Calculated properties

At the RPBE//r2SCAN+rVV10 level, the reaction O-SnMe3* + NH3 → O-SnMe2(NH2)* + CH4 (co-reactant's ligand exchange; following O-H* + SnMe4 → O-SnMe3* + CH4; the grafted Sn is bonded to one O of the surface) on (101) face of α-cristobalite (SiO2) bearing 4.9 single silanols (≡Si–OH) per square nanometre (simulation cell of area 1.63 nm²) (remark: r2SCAN+rVV10 missed its lab check on barriers; a higher saddle may lie on the way) shows an activation barrier (from the adsorbed state) of 1.90 eV, a transition-state energy (relative to the separated reactants) of 1.59 eV and a reverse barrier (largest rise from a minimum to a saddle) of 2.09 eV. According to HSE06-D3(BJ)//r2SCAN+rVV10, the reaction AsCl3(g) → AsCl2* + Cl* (dissociative adsorption; the two halves go to the two atoms of one dimer) at whichever two nearby dimer atoms give the lowest path (bare Ge and bare Ge) on clean Ge(001)-2×1 (2.56 nm² cell) (remark: r2SCAN+rVV10 missed its lab check on barriers) has an activation barrier (from the adsorbed state) of 0.03 eV, a transition-state energy (relative to the separated reactants) of -0.70 eV, a reverse barrier of 2.00 eV and an overall barrier (largest rise from any state to a later one) of 0.03 eV. According to rev-vdW-DF2//r2SCAN+rVV10, the etch step (*Si)2(*SiH)Si(OH) + HF(g) + HF(g) → (*Si)2(*SiH)SiF + HF(g) + H2O(g) (HF replacing OH, with a second HF as the proton's relay) on Si(100) 2×1 with each dimer OH-capped on one atom and H-capped on the other, the OH-capped atoms all on the same side of the row (cell area 1.18 nm²) (remark: r2SCAN+rVV10 missed its lab check on barriers; a barrierless path may exist; a higher saddle may lie on the way; the saddle covers only a later part of the step; the surface is metastable, as it has a lower form) has an activation barrier (from the adsorbed state) of 0.78 eV and an overall barrier (largest rise from any state to a later one, desorption included) of 1.08 eV.